Simulation summary

cubic InP (space group F-43m, no. 216), vacancy–S defect pair (Vac_In–S_P), charge -2, atom: S with 3 In at 2.55 Å, part of the defect; PBEsol ΔSCF on r2SCAN geometries (remark: such values missed their lab check, which had only other elements; one k-point can split like atoms by about 0.3 eV); core-level S 2p binding-energy shift (relative to S on P's site at charge +1): -1.16 eV
clean NiSi(010) (Pnma setting, b the shortest axis), N atom (bonded to C and Ta) of intact adsorbed Ta(NtBu)(NEt2)3, areal coverage of 0.44 per square nanometer; r2SCAN ΔSCF on r2SCAN+rVV10 geometries (remark: its lab check passed, but had no case like this; the thin slab distorts; the surface is metastable, as it has a lower form; a charge-transfer final state, so the main line may lie higher); core-level N 1s binding energy (from the Fermi level, calibrated to one measured line): 397.19 eV
reaction Rh(EtCp)* + O* → Rh(cyclo[C(CHCH3)CHCHCHCH])* + OH* on Rh(100); r2SCAN+rVV10//rev-vdW-DF2 (remark: the same calculation in rev-vdW-DF2 missed its lab check; the barrier may be too low, as DFT didn't follow the whole path); activation barrier from the separately adsorbed reactants: 1.00 eV
Ni(CH2CHCH2)Cp adsorbed on Ni-terminated δ-Ni2Si(100) (axes b < a < c) precovered with 4.8 I per nm², slab area 1.05 × 10⁻¹⁴ cm² per cell; rev-vdW-DF2; shortest bond from adsorbate C to surface Ni: 2.11 Å; longest Ni-C bond length within the adsorbate: 2.27 Å; longest C-C bond length within the adsorbate: 1.45 Å
C1 Mo2 (space group Pbcn, no. 60), Zr in solid solution, chemical potentials bounded by the elemental phases or spontaneous vacancy formation, competing compounds not considered; r2SCAN (remark: this method missed its lab check); equilibrium activation energy of diffusion by Mo vacancies, from its most stable site (Mo-rich): 5.07 eV; equilibrium activation energy of diffusion by Mo vacancies, from its most stable site (C-rich): 4.81 eV
amorphous In-Ga-O with In:Ga = 2:1, O atom (bonded to 2 In and 1 Ga; 2.87 Å from the defect) at an O vacancy (charge +2; the missing O was bonded to 3 In; nearest metals In at 2.3 Å, In at 2.6 Å, Ga at 2.9 Å, In at 3.3 Å and Ga at 3.4 Å); r2SCAN (remark: such values missed their lab check; a learned potential made the glass); quadrupole coupling C_Q of ¹⁷O: 4.56 MHz; field-gradient asymmetry η: 0.76
C (space group Fd-3m, no. 227), Al–Al defect pair (Al_C–Al_C), charge +1, spin 1/2, about Cs symmetry, nucleus: Al with 9 C at 1.78 to 2.13 Å and 1 Al at 2.19 Å, part of the defect, 3.56 Å from the atom with the most spin; r2SCAN on HSE06 geometries (remark: the isotropic part lacks core polarization); isotropic ²⁷Al hyperfine coupling a: -4.13 MHz; axial ²⁷Al hyperfine coupling b (A∥ = a + 2b): 1.60 MHz
low-density a-InGaZnO4 (ρ = 4.75 g/cm³), Ga atom (neighbours O at 1.85, 1.86, 1.86 and 1.88 Å; nearest metal Zn at 2.82 Å; 1.75 Å from the defect) at an O vacancy with one H 3.6 Å away (charge 0; as H on metal; the missing O was bonded to 1 In, 2 Ga and 1 Zn; the metals nearest to the vacant site are Ga at 1.8 Å, Zn at 2.7 Å, Ga at 3.0 Å, Ga at 3.4 Å and Ga at 3.7 Å); LAK on r2SCAN geometries (remark: a learned potential made the glass; this form is never the stable one in HSE06); net s spin on the atom (in its PAW sphere): 0.002 electrons; net p spin on the atom (in its PAW sphere): 0.001 electrons; net d spin on the atom (in its PAW sphere): 0.001 electrons
single Nb atom adsorbed on Fe(100); transition-state theory on RPBE (remark: the same calculation in r2SCAN+rVV10 missed its lab check on barriers; functionals disagree on its spin; the prefactor is assumed, and may be tenfold off); rate per path of exchange with a surface atom (25 °C): 1.2 s⁻¹; rate per path of exchange with a surface atom (100 °C): 340 s⁻¹; rate per path of exchange with a surface atom (250 °C): 200000 s⁻¹; rate per path of exchange with a surface atom (400 °C): 7e+06 s⁻¹
wurtzite ZnO in which Li replaces 4.17% of the cations and 2.08% of the O sites are left vacant for charge compensation, fully relaxed, single Zn46Li2O47 SQS, single domain; HSE06 (remark: the same calculation in r2SCAN+rVV10 missed its lab check); piezoelectric constant d33: 10.6 pm/V; piezoelectric constant d31: -5.1 pm/V; piezoelectric constant d15: -10.4 pm/V; piezoelectric constant d33,f of a clamped film (along c): 5.67 pm/V
GaSb-I, Cu interstitial, defect charge +1, conc. 1E20 cm-3, temp. 300 K, relaxation-time approx., w/o free-carrier scattering; r2SCAN + T-matrix and Boltzmann transport (remark: this method missed its lab check on dopants that give free carriers; the defect's scattering is probably a little low); phonon frequency (below which 50% of the heat is carried): 1.1 THz; phonon mean free path (below which 50% of the heat is carried): 550 nm
zincite (ZnO), Al–Ag defect pair (Al_Zn–Ag_Zn), charge +1, spin 1/2, about C1 symmetry, nucleus: Al with 4 O at 1.75 to 1.79 Å, part of the defect, 3.46 Å from the atom with the most spin; PBEsol on HSE06 geometries; quadrupole coupling eQVzz/h of ²⁷Al: -3.13 MHz; net spin on the atom (in its Voronoi cell): 0.000 electrons
gaseous MoO2Cl2(SMe2), name: dichloro(dimethyl sulfide)dioxomolybdenum; G0W0@ωB97X-D3(BJ)//ωB97X-D3(BJ) (remark: not checked against measurements); binding energy of occupied level 1 (counted from the highest, with levels of like energy grouped): 10.3 eV; binding energy of occupied level 2 (counted from the highest, with levels of like energy grouped): 10.8 eV; binding energy of occupied level 3 (counted from the highest, with levels of like energy grouped): 11.2 eV; binding energy of occupied level 4 (counted from the highest, with levels of like energy grouped): 11.5 eV; binding energy of occupied level 5 (counted from the highest, with levels of like energy grouped): 11.6 eV; binding energy of occupied level 6 (counted from the highest, with levels of like energy grouped): 11.9 eV
abstraction reaction (EtCp)Ir(CO)2 + NH2 -> Ir(cyclo[C(CH2CH2)CHCHCHCH])(CO)2 + NH3 (gas phase); PW6B95-D3(BJ)//ωB97X-D3(BJ) (remark: the same calculation in ωB97M-V missed its lab check on transition metals' reaction enthalpies); reaction enthalpy at 298 K: -23.1 kJ/mol
zinc-blende GaAs (space group F-43m), Sn on Ga's site next to a vacancy of Ga, net spin 2 μB at charge 0 and 1 μB at charge -1; DD-r2SCAN (remark: such values missed their lab check); vertical emission energy if radiative (electron capture at charge 0): 0.88 eV; vertical photoionization energy (electron release from charge -1): 1.13 eV; vertical emission energy if radiative (hole capture at charge -1): 0.22 eV; vertical photoionization energy (hole release from charge 0): 0.47 eV
α-cristobalite SiO2(101) with 4.9 Cl per nm², surface Si atom (bonded to 3 O, and to C of the adsorbate; 2.3 Å below the adsorbate-free surface's top heavy atom) beside reacted AlMe3 (split into C2H6AlCl (with Cl from the slab, with no bond to the surface) and CH3 (on Si)), coverage 0.61 per nm²; PBEsol ΔSCF on r2SCAN+rVV10 geometries (remark: its lab check passed, but had no case like this; other products may be lower); core-level Si 2p3/2 binding energy (from the vacuum level of the adsorbate-free surface, calibrated to one measured line): 107.97 eV; core-level Si 2p3/2 binding-energy shift (relative to the substrate's own line): -0.81 eV
AlF2(H2O)-NHAl(OH)2(H2O) + H2O2(aq) Al-N bond-cleavage step without O-O scission, on a cluster model of AlN, 3 additional explicit H₂O, etchant at 1 mol L⁻¹, path starting with binding of the new group at the metal center; ωB97M-V/C-PCM//B3LYP-D4 (remark: this method missed its lab check; the metal has fewer neighbors than in many solids, so may react far more easily than its film; the metal may hold too few waters; ωB97M-V's barriers on metals are below measured ones; forms with a further bridge, which can be much lower, were left out); Gibbs energy barrier at 25 °C (largest rise from the reactants or any minimum reached first): 62.6 kJ/mol; log10 of the Eyring rate per bond in s⁻¹ (25 °C, 1 mol/L of etchant): 1.8
WN (space group Pm-3m), Cr on W's site, rich limits set by the pure elements or spontaneous vacancies, ignoring other compounds; r2SCAN (remark: not checked against measurements); solution energy (W-rich, Cr from bulk Cr): 0.50 eV; solution energy (N-rich, Cr from bulk Cr): -0.46 eV
amorphous In-Ga-Zn oxide (In:Ga:Zn = 2:3:1), In atom (with a share of the trapped electrons; neighbours O at 2.12, 2.13, 2.15 and 2.16 Å; nearest metal In at 2.84 Å; 2.08 Å from the defect) at an O vacancy (charge 0; the missing O was bonded to 3 In; nearest metals In at 1.4 Å, In at 2.1 Å, In at 2.2 Å, Ga at 3.1 Å and Zn at 3.3 Å); r2SCAN ΔSCF (remark: not checked against measurements; a learned potential made the glass); core-level In 3d binding-energy shift (relative to its element's mean in the defect-free film): -0.19 eV
monoclinic ZrO2, N–Cl defect pair (N_O–Cl_O), charge +3, spin 1/2, on the O site with 3 Zr at a mean 2.09 Å and the O site with 3 Zr at a mean 2.09 Å, about C1 symmetry, nucleus: O with 1 N at 1.37 Å and 3 Zr at 2.26 to 2.29 Å, 1.37 Å from the atom with the most spin; PBEsol on HSE06 geometries; isotropic ¹⁷O hyperfine coupling a: -6.26 MHz; axial ¹⁷O hyperfine coupling b (A∥ = a + 2b): -24.9 MHz; quadrupole coupling eQVzz/h of ¹⁷O: -10.2 MHz; net spin on the atom (in its Voronoi cell): 0.147 electrons
zinc-blende BN, Cr interstitial, neutral defects at 1e20 cm⁻³; r2SCAN + T-matrix and Boltzmann transport (remark: this method missed its lab check; may not be converged in the phonon mesh; rough, as an atom is too loosely held to be harmonic); reduction of the lattice thermal conductivity at 300 K: 81 %; added thermal resistivity at 300 K: 5.2 m K/kW
wurtzite AlN (space group P6_3mc, no. 186), Al-site K, net spin moment: 0 μB for charge 0, 1 μB for charge -1; HSE06 (remark: the spin is unsure; may be a broken-symmetry spin state); mass-weighted displacement ΔQ between the charge states (0/-1): 1.87 amu^½ Å; largest displacement of an atom between the charge states (0/-1): 0.20 Å
HCHO(ads) → CH2(ads) + O(ads) on Ru(0001) at a C2H5 precoverage of 5.9 nm⁻², slab area 1.02 × 10⁻¹⁴ cm² per cell; harmonic transition-state theory on r2SCAN+rVV10//rev-vdW-DF2 (remark: the same calculation in rev-vdW-DF2 missed its lab check on clean surfaces' barriers); log10 of the forward rate constant in s⁻¹ (200 °C): 3.8; log10 of the forward rate constant in s⁻¹ (300 °C): 5.5; log10 of the forward rate constant in s⁻¹ (400 °C): 6.7
Nb2O5 in non-crystalline form, reaction Nb-O + H2S → Nb-SH + H-O of one molecule with one Nb-O bond, one site chosen for a low-lying TS, d(Nb–O) = 2.01 Å, ∠Nb–O–Nb = 151°, 5 O on the attacked Nb, 2 Nb on the leaving O; r2SCAN+rVV10 (remark: this method missed its lab check on reaction energies; a learned potential made the glass; other bonds change too; the search is unsure in glasses with a metal; the attacked bond doesn't fully break); reaction energy (from the free gas and the empty glass, negative if favourable): -0.52 eV